1. ordered HfSn$_{0.5}$Ge$_{0.5}$O$_{4}$ (#47), neutral germanium vacancy (V$_{Ge}$), supercell size: 48 atoms: HSE06 mean outward displacement of first-shell atoms from the defect site 0.303 Å, largest displacement magnitude among host-lattice atoms 0.402 Å
2. Ta3Nb2Fe (Cmmm), neutral Ta-on-Nb antisite, 24-atom cell: r²SCAN mean outward displacement of first-shell atoms from the defect site -0.003 Å, largest displacement magnitude among host-lattice atoms 0.016 Å
3. α-Bi$_{2}$Rh (010), 10.2 Å thick film: r²SCAN average distance from each atom to its closest neighbor 2.659 Å, z$_{max}$ − z$_{min}$ of the slab's atomic positions 8.942 Å, shortest interatomic distance 2.589 Å
4. Pb$_{3}$MgS$_{3}$Se (#160), neutral selenium vacancy (V$_{Se}$), supercell size: 32 atoms: LDA theoretical largest energy gap near the Fermi level 0.314 eV, theoretical occupied-unoccupied gap 0.314 eV
5. VAu3 (P4/nmm), (110) surface, 4.4 Å film: r²SCAN D(E) averaged from about 0.2 eV below to about 0.2 eV above E$_{F}$ 0.609 states/eV per atom
6. HgCuO$_{2}$ (#12): r²SCAN (remark: doubtful: the gap is so narrow that the bands may be crossed or inverted) theoretical bandgap energy 0.12 eV
7. Sc7Ga3N2 (Cmmm), neutral Ga vacancy (next to 2 Ga and 10 Sc), 24-atom cell: r²SCAN D(E) averaged from about 0.4 eV below to about 0.4 eV above E$_{F}$ 0.567 states/eV per atom
8. ordered Sn$_{0.2}$Ge$_{0.4}$Si$_{0.4}$ (#12): HSE06 theoretical min. direct gap 0.905 eV
9. copper disulphide (#166): SOGGA (remark: doubtful: it includes the strain energy of another functional's geometry) formation enthalpy -0.15 eV per atom
10. Si$_{2}$S (#11): r²SCANh theoretical bandgap energy 0.70 eV
11. triclinic bismuth orthoniobate, zinc substituting for bismuth (Zn$_{Bi}$) (6-fold site), 1 of 4 replaced: r²SCAN energy of substitution 1.43 eV
12. CdCu$_{2}$GeSSe$_{3}$ (010) (#8), 12.0 Å thick film: r²SCAN ionization potential (IP) 5.46 eV